Simulation summary

formula & space group & functional & minimum optical phonon frequency ω$_{min}$ at the Γ point (imaginary modes negative) [cm-1] & mean phonon thermal conductivity κ$_{ph}$ at a temperature of 300 K [W m-1 K-1] & lattice thermal conductivity κ$_⊥$ (normal to c) at room temperature [W m-1 K-1] & lattice contribution to the c-axis thermal conductivity at room temperature [W m-1 K-1] & isotopically pure lattice thermal conductivity κ$_{pure}$ at room temperature, averaged over x, y and z [W m-1 K-1] & observed \\
\hline
CaSnO3 & R-3 & r²SCAN & 158.1 & 12.69 & 14.07 & 9.931 & 12.89 & CaSnO3 (Pnma): thermal conductivity 0.0302 W/(cm K), or 3.02 W/(m K) (ceramic, 317.9 K, sample density 5.08 g/cm3, water absorption 0.57%, longitudinal heat flow), thermal conductivity 0.0302 W/(cm K) (317.9 K, specimen density 5.08 g/cm3, 0.57% water absorption, second run) \\